DFT results

r2SCAN predicts that Ti2Ni3Si (space group P63/mmc) has a shear modulus μ of 108 GPa, a Young modulus of 275 GPa, a Poisson's coefficient ν of 0.27, a density ρ of 6.71 g/cm^3, a bulk modulus B of 197 GPa and a universal anisotropy of 0.16. r2SCAN predicts that hafnium titanium zinc nitride (HfTi₂ZnN) (space group No. 123) has an imaginary part of the interband dielectric function at 3 eV of 16 and an imaginary part of the interband dielectric function at 5 eV of 6.4.